Simulation summary

## MgNi5Sb [P4/mmm]
r²SCAN results
resistivity × MFP, worst axis: 19.8 ×10⁻¹⁶ Ω m²

## γ-CuTi-type AgZr
r²SCAN results
Zr-site Vzz: -1.51 ×10²¹ V/m²
asymmetry parameter η of the Zr EFG tensor: 0.00
absolute value of the nuclear quadrupole coupling constant of zirconium: 6.44 MHz
highest NQR transition frequency for Zr: 1.93 MHz
Ag-site Vzz: -3.20 ×10²¹ V/m²
asymmetry parameter η of the Ag EFG tensor: 0.00